DFT results

Task: estimate the r²SCAN result for Zr3NiPdCuAl3 [No. 174].
Answer: ρ_calc 6.456 g/cm^3, average nearest-neighbor distance ⟨d_NN⟩ 2.599 Å, lattice constant a 6.654 Å, unit-cell parameter c 3.912 Å and mean bond length between the Pd site and its 9 nearest neighbours 2.757 Å